At the r2SCAN meta-GGA level, the recoil ejection of S from the surface of copper (111) (clean starting surface, added sulfur coverage 13.7 nm⁻²) (topmost S, bonded to 4 Cu atoms of the slab, initial velocity along the outward normal, 0.66 nm² supercell, T = 0 K) shows a mean sulfur-copper bond length to the surface before the kick of 2.23 Å, a Bader charge on the kicked S atom before the kick of -0.69 e and an avg. Bader charge (bonded Cu neighbors, pre-kick) of 0.38 e.